Q: What does r2SCAN with a full core hole give for an O atom (neighbours Ga at 1.88 Å (which has 4 O), Zn at 1.93 Å (4 O), Ga at 1.96 Å (5 O)) in amorphous Ga-Zn oxide (Ga:Zn = 1:1) (defect-free, quenched sample 1, 1 eV broadening, energy scale calibrated to ZnO's measured peak) (remark: such values missed their lab check; a learned potential made the glass)?
A: The onset of the O K-edge absorption (where the cross-section reaches 0.25 Mb) is 532.29 eV, the centroid of the O K-edge absorption (over 528 to 548 eV) is 538.76 eV, the peak energy of the O K-edge absorption (1st of 4 peaks) is 534.0 eV, the peak energy of the O K-edge absorption (2nd of 4 peaks) is 535.9 eV, the peak energy of the O K-edge absorption (3rd of 4 peaks) is 540.6 eV and the peak energy of the O K-edge absorption (4th of 4 peaks) is 546.8 eV.

Task: estimate the r2SCAN with half a core hole result for an O atom (of a hydroxyl; neighbours In at 2.24 Å (which has 6 O), In at 2.28 Å (5 O), In at 2.33 Å (6 O); H at 1.004 Å; 1.0 Å from the defect) at interstitial H (charge +1; as a hydroxyl; nearest metals In at 2.6 Å, In at 2.6 Å, In at 2.6 Å, In at 2.8 Å and In at 3.2 Å) in amorphous indium gallium oxide with an atomic In:Ga ratio of 3:1 (broadening = 1 eV, energy calibrated to expt. ZnO peak) (remark: such values missed their lab check; a learned potential made the glass; includes a lasting rearrangement of the glass).
Answer: onset of the O K-edge absorption (where the cross-section reaches 0.25 Mb) 532.78 eV, centroid of the O K-edge absorption (over 528 to 548 eV) 539.91 eV, peak energy of the O K-edge absorption (1st of 3 peaks) 534.0 eV, peak energy of the O K-edge absorption (2nd of 3 peaks) 540.1 eV and peak energy of the O K-edge absorption (3rd of 3 peaks) 541.6 eV